Simulation summary

In5Ga2Sb7 (I-4m2), Si substituting for Sb (site 3 of 4), 1 in 14
functional: DFT-LDA
energy of substitution: 1.01 eV

MgS₇Zn₆ (R3m, No. 160), arsenic atom occupying a sulfur lattice site (site 7 of 7), 1/21 substitution
functional: GGA-PBEsol
energy of substitution: 3.42 eV

AsCu₃S₂Se₂ (Fmm2, No. 42), antimony atom occupying an arsenic lattice site, 1/4 substitution
functional: PET-OMAD-S (machine-learned potential)
energy of substitution: -0.15 eV

Br₄MnRb₂ (I4/mmm, No. 139), barium atom occupying a rubidium lattice site, 1/8 substitution
functional: GGA-PBEsol
energy of substitution: -0.45 eV

MgCu2SiSe4 (Pmn21), B substituting for Si, 1 in 4
functional: DFT-LDA
remark: doubtful: it includes the strain energy of another functional's geometry
energy of substitution: 1.15 eV

Al₃Fe₄Ge (P4/mmm, No. 123), gallium atom occupying an aluminum lattice site (site 2 of 2), 1/12 substitution
functional: MACE-MPA-0 (machine-learned potential)
energy of substitution: 0.60 eV

RuSc₂Zn₄ (P4/nmm, No. 129), yttrium atom occupying a scandium lattice site (10-fold site), 1/8 substitution
functional: vdW-DF2
energy of substitution: 0.59 eV

BrLuS (Pmmn, No. 59), chlorine atom occupying a sulfur lattice site, 1/8 substitution
functional: BEEF-vdW
remark: doubtful: it includes the strain energy of another functional's geometry
energy of substitution: 1.25 eV

TiW (R3), V substituting for Ti (12-fold site), 1 in 16
functional: GGA-PBEsol
energy of substitution: 0.13 eV

chalcopyrite N₂SiZn, aluminum atom occupying a zinc lattice site, 1/8 substitution
functional: r2SCAN meta-GGA
energy of substitution: 0.51 eV

Au₂F₈Mg (P2₁/c, No. 14), chlorine atom occupying a fluorine lattice site (site 1 of 4), 1/32 substitution
functional: r2SCAN meta-GGA
energy of substitution: 1.71 eV

Ba₄P₂S (I4₁/amd, No. 141), nitrogen atom occupying a phosphorus lattice site, 1/8 substitution
functional: WC
remark: doubtful: it includes the strain energy of another functional's geometry
energy of substitution: 0.93 eV